r²SCAN run on monoclinic Zn3Mg2SeS4 (Cm) finished: hydrogenic donor binding energy = 54.3 meV, effective Bohr radius of a hydrogenic donor = 17.1 Å, static dielectric constant for point-charge screening = 7.8
HSE06 run on BaPr2PdO5 (P4/mbm) (remark: without spin-orbit coupling) finished: min[E_CB2(k) − E_CB1(k)] for k near the CBM (HSE06, up to 5 eV) = 0.00 eV
r2SCAN+rVV10 run on monoclinic CdCu2SiSe2S2 (C2) finished: cell volume per atom = 20.4 Å³ per atom
r2SCAN+rVV10 run on beta-NaFeO2-type SnMgN2 finished: magnetic moment per atom = 0.00 μ_B/atom
r²SCAN run on monoclinic GaCuOSe (P21/c) finished: shear modulus of elasticity = 18 GPa, modulus of elasticity = 46 GPa
r²SCAN run on Ag2MgSiS4 (I-42m) finished: crystal density = 3.80 g/cm^3, decomposition energy (negative if stable) = 29 meV/atom, cohesive energy = 3.74 eV/atom
the study of adsorption in HSE06 (starting from r2SCAN's structures) run on trigonal ZrNb2C3 (zirconium niobium carbide) (P-3m1), (01-12) face finished: ΔE_O* (HSE06) = 0.093 eV
HSE06 run on melilite-type CdBa2Ge2O7 finished: theoretical VBM–CBM gap = 4.66 eV
r²SCAN run on Nd3FeO6 (Cmc21) finished: cell volume per atom = 15.0 Å³ per atom
HSE06 run on tetragonal Ra4SrAu2O8 (radium strontium gold oxide) (I4/mmm) finished: theoretical VBM–CBM gap = 2.47 eV
r²SCAN run on Ba6Pd2Ag (P-31m), (10-11) surface finished: E_vac − EF = 2.29 eV
r2SCAN+rVV10 run on cubic Ca6Sn2O (calcium tin oxide) (Fm-3m) finished: cell volume per atom = 26.1 Å³ per atom